Computed values

## Ti5Si3 [P63/mcm]
r2SCAN results
density: 4.38 g/cm³
energy above competing phases: -38 meV/atom
cohesive energy: 5.47 eV/atom
states at Fermi level: 0.49 per eV per atom
experimental value: density = 4.2 g/cm³

## InRuO4 [P2/c]
r2SCAN results
energy of formation: -1.4 eV/atom